Computed values

BaTaF7 [P21/m, #11]; r2SCAN meta-GGA; single-crystal elastic constant C44: 21.0 GPa; single-crystal elastic constant C55: 33.2 GPa; single-crystal elastic constant C66: 24.2 GPa; single-crystal elastic constant C15: -2.1 GPa; single-crystal elastic constant C25: -3.5 GPa; single-crystal elastic constant C35: 9.6 GPa
kermesite (Sb2OS2); r2SCAN+rVV10; single-crystal elastic constant C45: -10.4 GPa; single-crystal elastic constant C46: 4.0 GPa; single-crystal elastic constant C56: -3.7 GPa
Sr2AuZnN [P21/m, #11]; r2SCAN meta-GGA; single-crystal elastic constant C11: 72.6 GPa; single-crystal elastic constant C12: 45.8 GPa; single-crystal elastic constant C13: 38.0 GPa; single-crystal elastic constant C22: 75.8 GPa; single-crystal elastic constant C23: 37.1 GPa; single-crystal elastic constant C33: 66.5 GPa
C15H9BF2O3 [P-1, #2]; r2SCAN+rVV10; single-crystal elastic constant C44: 9.8 GPa; single-crystal elastic constant C55: 6.8 GPa; single-crystal elastic constant C66: 5.4 GPa; single-crystal elastic constant C14: -0.3 GPa; single-crystal elastic constant C15: 1.0 GPa; single-crystal elastic constant C16: -1.1 GPa
V4CrFe [C2/m, #12]; r2SCAN meta-GGA; single-crystal elastic constant C44: 74.4 GPa; single-crystal elastic constant C55: 89.6 GPa; single-crystal elastic constant C66: 68.9 GPa; single-crystal elastic constant C15: 22.4 GPa; single-crystal elastic constant C25: 1.5 GPa; single-crystal elastic constant C35: -21.8 GPa
La2Ga3Ge2 [C2/m, #12]; r2SCAN meta-GGA; single-crystal elastic constant C11: 109 GPa; single-crystal elastic constant C12: 51.7 GPa; single-crystal elastic constant C13: 43.4 GPa; single-crystal elastic constant C22: 118 GPa; single-crystal elastic constant C23: 48.2 GPa; single-crystal elastic constant C33: 120 GPa
PbCd2Cl6 [P-31m, #162]; r2SCAN+rVV10; single-crystal elastic constant C11: 60.3 GPa; single-crystal elastic constant C12: 36.8 GPa; single-crystal elastic constant C13: 32.4 GPa; single-crystal elastic constant C33: 44.3 GPa; single-crystal elastic constant C44: 16.5 GPa; single-crystal elastic constant C15: 6.3 GPa
ordered SrZn2In0.5Al1.5 [P-4m2, #115]; r2SCAN meta-GGA; single-crystal elastic constant C11: 112 GPa; single-crystal elastic constant C12: 15.1 GPa; single-crystal elastic constant C13: 39.7 GPa; single-crystal elastic constant C33: 101 GPa; single-crystal elastic constant C44: 33.2 GPa; single-crystal elastic constant C66: 32.2 GPa